## RhCu8 in I4/mmm
DFT-PBEsol results
average volume per atom: 11.6 Å3/atom

## ScZrRuFe in F-43m, (110) surface, 4.5 Å film
DFT-HSE06 results
DOS within ~0.2 eV of EF: 0.527 states/eV per atom
near-EF spin polarization: -14.17 %
largest single-site spin moment (m_max): 2.984 Bohr magnetons